DFT results

We ran GGA-PBE on the (010) surface of Zr2SiGe (P21/m) (7.7 Å film) and found that its mean distance to the nearest neighbour is 2.604 Å, its distance between the film's outermost nuclei is 6.095 Å and its shortest distance between two atoms is 2.423 Å. We ran PBE+D3(BJ) on an atomically thin sheet of HfSSe (P3m1) (N = 4 layers) and found that its mean distance to the nearest neighbour is 2.585 Å, its height between the outermost atoms is 20.86 Å and its mean spacing of the layers is 5.936 Å. We ran GGA-PBE on a (001) thin film of CuAl₄ (thickness ≈ 12 Å, indexed as {311} in the underlying cubic cell, In substituted for the outermost Al) and found that its mean distance to the nearest neighbour is 2.669 Å, its height between the outermost atoms is 11.38 Å and its distance from a replaced site to the nearest atom of the rest of the film is 2.910 Å. When an atomically thin sheet of PbSnSe₂Te (R3m) (1 monolayer) is calculated with rVV10, the mean distance to the nearest neighbour is 2.882 Å, the height between the outermost atoms is 7.666 Å and the lattice constant a is 4.145 Å. When the (110) surface plane of zinc-blende mercury selenide (F4̄3m) (4.4 Å slab) is calculated with GGA-PBE, the mean distance to the nearest neighbour is 2.614 Å, the distance between the film's outermost nuclei is 2.625 Å and the shortest distance between two atoms is 2.614 Å. We ran GGA-PBEsol on the (11-20) surface of Zn5S2Se2Te (R3m) (4.0 Å film) and found that its mean distance to the nearest neighbour is 2.324 Å, its distance between the film's outermost nuclei is 2.946 Å and its shortest distance between two atoms is 2.238 Å. When an atomically thin sheet of NbSeTe (P3̄m1) (N = 5 layers) is calculated with PBE+D3(BJ), the mean distance to the nearest neighbour is 2.655 Å, the height between the outermost atoms is 29.59 Å and the mean spacing of the layers is 6.518 Å. We ran GGA-PBE on the (112̄0) surface plane of In₂PSb (R3m) (4.4 Å slab) and found that its mean distance to the nearest neighbour is 2.603 Å, its distance between the film's outermost nuclei is 3.204 Å and its shortest distance between two atoms is 2.521 Å. We ran DFT-LDA on the (001) surface of B20 RuGe (P213) (12.0 Å film) and found that its mean distance to the nearest neighbour is 2.431 Å, its distance between the film's outermost nuclei is 10.41 Å and its shortest distance between two atoms is 2.418 Å. We ran DFT-LDA on the (110) surface of HfZrC2 (P4/mmm) (9.2 Å film) and found that its mean distance to the nearest neighbour is 2.255 Å, its distance between the film's outermost nuclei is 6.929 Å and its shortest distance between two atoms is 2.192 Å. When the (010) surface plane of BiSbSeTe₂ (Cm) (8.5 Å slab) is calculated with GGA-PBEsol, the mean distance to the nearest neighbour is 2.772 Å, the distance between the film's outermost nuclei is 6.750 Å and the shortest distance between two atoms is 2.660 Å. We ran DFT-LDA on the (112̄0) surface plane of AlBAs₂ (R3m) (12.8 Å slab) and found that its mean distance to the nearest neighbour is 2.138 Å, its distance between the film's outermost nuclei is 11.97 Å and its shortest distance between two atoms is 2.032 Å. When a (0001) thin film of silica (roughly 13 Å in thickness, outermost O sites occupied by Se) is calculated with GGA-PBEsol, the mean distance to the nearest neighbour is 1.662 Å, the height between the outermost atoms is 13.65 Å and the distance from a replaced site to the nearest atom of the rest of the film is 2.072 Å. When the (010) surface plane of InGaSb₂ (Cm) (11.3 Å slab) is calculated with GGA-PBEsol, the mean distance to the nearest neighbour is 2.881 Å, the distance between the film's outermost nuclei is 9.557 Å and the shortest distance between two atoms is 2.730 Å. When a sheet of SrBiS2F (P4/nmm) (2 layers) is calculated with r2SCAN+D3(BJ), the mean distance to the nearest neighbour is 2.552 Å, the height between the outermost atoms is 24.71 Å and the mean spacing of the layers is 13.93 Å. When the (100) surface plane of WHfO₄ (Pmn2₁) (4.6 Å slab) is calculated with GGA-PBE, the mean distance to the nearest neighbour is 1.962 Å, the distance between the film's outermost nuclei is 3.056 Å and the shortest distance between two atoms is 1.879 Å.